Computed values

Mg$_{2}$Sn$_{2}$Sr in Cmme, #67, Ge$_{\mathrm{Sn}}$ (4-fold site), 1 in 12 by r2SCAN => density of states within about 0.4 eV of the Fermi level 0.205 states/eV per atom
La2AgSi3 in P-6m2, (11-20) surface, 8.4 Å film by MVS (remark: doubtful) => density of states within about 0.2 eV of the Fermi level 0.578 states/eV per atom
Hf2Ta2AlC3 in P63/mmc by HISS => density of states within about 0.4 eV of the Fermi level 0.207 states/eV per atom
Al$_{4}$IrRh$_{2}$ in Cmmm, #65 by OFR2 => volume 14.6 Å³/atom
La12Ag2AuZn6Al3 in C2/m by r2SCAN => volume 27.1 Å³/atom
AlAs$_{6}$In$_{5}$ in Pm, #6, neutral Va$_{\mathrm{As}}$ (site 3 of 6), 24-atom cell, from the pure elements by MACE-MPA-0 (machine-learned potential) => formation energy 1.94 eV
LaAl3O6 in C2/c, (001) surface, 5.4 Å film by PBEsol+D3(BJ) (remark: doubtful: it includes the strain energy of another functional's geometry) => surface energy 1.69 J/m2
BaTiO3 in Amm2, As substituting for O (next to 2 Ti), 1 in 24 by HSE06 => mean distance from the doped site to its 2 nearest neighbours 2.393 Å, change in volume per atom 6.715 %
Ga$_{2}$In$_{3}$Se$_{2}$Te$_{3}$ in I4/mmm, #139, (100) surface plane, 6.2 Å film by HSE06 (remark: doubtful: it includes the strain energy of another functional's geometry) => surface energy 0.28 J/m2
AlInPd$_{4}$Pt$_{2}$ in I4/mmm, #139 by PBEsol => formation energy -0.52 eV/atom
Ir$_{2}$PdSi$_{2}$ in P4/mbm, #127, (100) surface plane, 7.0 Å film by HSEsol+SOC (remark: doubtful: it includes the strain energy of another functional's geometry) => surface energy 2.46 J/m2
ZrIrSi, (100) film, about 13 Å thick, with Pb for the outermost Si by PBEsol => mean distance to the nearest neighbour 2.538 Å, height between the outermost atoms 14.04 Å, distance from a replaced site to the nearest atom of the rest of the film 2.712 Å
Ti$_{2}$V$_{5}$W$_{5}$ in P3m1, #156, Ta$_{\mathrm{V}}$ (next to 2 Ti, 3 V and 9 W), 1 in 15 by vdW-DF3-opt1 (remark: doubtful: it includes the strain energy of another functional's geometry) => substitution energy 0.10 eV
Al$_{2}$NiRu$_{2}$ in P4/m, #83 by PBEsol => computed band gap 0.00 eV
CoCu$_{2}$Ni in P3m1, #156, (11$\bar{2}$0) surface plane, 7.4 Å film by PBEsol => net magnetic moment 0.57 μB/atom
BrClO$_{6}$Tl$_{2}$ in R3m, #160 by MACE-MPA-0 (machine-learned potential) (remark: doubtful: it relaxed to a cell whose proportions differ from the given one's by over 8%) => elastic constant C44 6.24 GPa, highest zone-centre vibration of the computed cell 876.2 cm⁻¹, Poisson's ratio (Hill average) 0.322, longitudinal speed of sound in a polycrystal 2.303 km/s, transverse speed of sound in a polycrystal 1.181 km/s, elastic Debye temperature 144.9 K
AuCNb$_{2}$ in Cmcm, #63 by PET-OMat-S (machine-learned potential) => volume 15.3 Å³/atom
PdAu5In2 in Pbam by PET-MAD-S 1.6 (machine-learned potential) => shear modulus (Hill average) 14.98 GPa, Young's modulus (Hill average) 42.93 GPa, Poisson's ratio (Hill average) 0.433
Ti5SbP2 in I4/mcm by rMS-RPBEl => density of states within about 0.4 eV of the Fermi level 0.631 states/eV per atom
NO$_{3}$Zr$_{6}$ in R3, #146 by r2SCAN => formation energy -2.17 eV/atom
MgCr5Te3Se5 in Cm by TPSS => spin polarisation near the Fermi level 94.68 %, largest spin moment on one atom 3.481 μB
Co$_{2}$GeRuSi$_{2}$ in P4mm, #99 by HSE06 => net magnetic moment 0.33 μB/atom
CaScAu4 in P4/mmm by r2SCAN => formation energy -0.76 eV/atom
C$_{4}$HfMoTa$_{2}$ in I$\bar{4}$m2, #119 by HSE06 => density of states within about 0.4 eV of the Fermi level 0.296 states/eV per atom, shear modulus (Hill average) 220.9 GPa, Young's modulus (Hill average) 540.4 GPa, elastic constant C11 698.1 GPa, elastic constant C12 147.1 GPa, elastic constant C13 132.1 GPa